Simulation summary

formula	symmetry	functional	bulk elastic modulus [GPa]	expt.
Pd₃IrTi₈	P4/mmm	r2SCAN	161	-
P₃TeO₉	Cc	r2SCAN	29	-
Co₂VO₇P	Cm	r²SCAN+U	128	-
Bi₂Ga₂In₃	C2/m	r²SCAN+rVV10	38	-
Ru₈La₃B₆	Fmmm	r2SCAN	198	-
FeMn₄Zr₅	P4/mmm	r2SCAN	80	-
Rh₃In₂O₈	C2/m	r2SCAN	173	-
SnSc₃N₂	P6₃/mmc	r2SCAN	138	-
AuPt₂W	P4/mmm	r2SCAN	232	-
CoZnO₃	P-1	r²SCAN+U	192	-
Ru₆Th₂C₅	P4/mbm	r2SCAN	257	-
SnLa₃LiS₇	P6₃	r2SCAN	56	-
IrSb₃	Im-3	r2SCAN	108	bulk modulus = 105 GPa (skutterudite, powder, 298 K, Birch fit below 10 GPa, B0' fixed at 6, high-pressure XRD)
FeHf₂	Fd-3m	r2SCAN	122	-
CaIn2F6	C2/c	r2SCAN	70	-
LaCrO4	I41/amd	r²SCAN+U	114	-
ZnRhCa	Imma	r2SCAN	93	-
ZnNa₂GeS₄	I-4	r2SCAN	36	-
MgCuAgIn	F-43m	r2SCAN	86	-
GaFeTa₆	Pm-3	r2SCAN	192	-
VTaO₄	I4₁md	r²SCAN+U	231	-
stannite HgCu₂GeTe₄	I-42m	r²SCAN+rVV10	55	-
ZnAu₂La₃	P4/mmm	r2SCAN	62	-
SrZrB₂O₆	R-3	r2SCAN	110	-